Q: What does PET-OMAD-S (machine-learned potential) give for PtCu3Al8 (space group C222, #21) (-2% biaxial strain in the (100) plane)?
A: The average volume per atom is 14.6 Å³ per atom.

Q: What does GGA-PBEsol give for Mg2PdZn (space group P4/mmm) (+1% uniaxial strain along [001])?
A: The computed VBM–CBM gap is 0.00 eV.